{"compound": "amorphous In-Zn oxide (In:Zn = 1:1)", "system": "O atom (bonded to 2 In and 1 Zn; 2.40 Å from the defect) at interstitial H (charge -1; as H on metal; nearest metals In at 2.0 Å, In at 2.0 Å, Zn at 2.8 Å, In at 2.9 Å and In at 3.8 Å)", "method": "LAK on r2SCAN geometries", "remark": "such values missed their lab check; a learned potential made the glass; usually not the lowest form at this charge", "quadrupole coupling C_Q of ¹⁷O [MHz]": 6.11}
{"compound": "InGaZnO₄ (amorphous)", "system": "O atom (bonded to 3 Ga; 2.89 Å from the defect) at an O vacancy holding one H (charge +1; as H on metal; the missing O was bonded to 1 In, 1 Ga and 1 Zn; nearest metals Ga at 1.8 Å, Zn at 2.1 Å, In at 2.4 Å, Zn at 3.0 Å and Ga at 3.5 Å)", "method": "HSE06 on r2SCAN geometries", "remark": "such values missed their lab check; a learned potential made the glass; includes a lasting rearrangement of the glass", "quadrupole coupling C_Q of ¹⁷O [MHz]": 6.26}